Simulation summary

trigonal TaNb2Si3C6 (space group P3m1, trigonal)
functional: PET-MAD-S 1.6 (machine-learned potential)
VRH shear modulus G: 105.8 GPa
Young's modulus E in the Hill approximation: 270.5 GPa
C11: 365.7 GPa
C12: 97.21 GPa
C13: 122.7 GPa
C33: 422.3 GPa

monoclinic Na3LiB2F10 (space group C2/m, monoclinic)
functional: DFT-PBEsol
VRH shear modulus G: 15.20 GPa
Young's modulus E in the Hill approximation: 38.58 GPa
highest phonon frequency at q = 0 for the cell used in the calculation: 1074 1/cm
νH: 0.269
longitudinal sound velocity vl (polycrystalline): 4.535 km/s
vt (polycrystal): 2.549 km/s

monoclinic Li2SiSe2S (space group Cc, monoclinic)
functional: DFT-PBEsol
VRH shear modulus G: 13.77 GPa
Young's modulus E in the Hill approximation: 36.31 GPa
highest phonon frequency at q = 0 for the cell used in the calculation: 540.7 1/cm
mixing energy relative to Li2SiSe3 and Li2SiS3 in the Cc structure: -2.719 meV/atom
νH: 0.319
longitudinal sound velocity vl (polycrystalline): 4.144 km/s

tetragonal magnesium aluminum selenide MgAl2Se4 (space group I-4, tetragonal)
functional: PET-MAD-S 1.6 (machine-learned potential)
VRH shear modulus G: 21.92 GPa
Young's modulus E in the Hill approximation: 55.22 GPa
C11: 55.70 GPa
C12: 23.81 GPa
C13: 32.51 GPa
C33: 56.91 GPa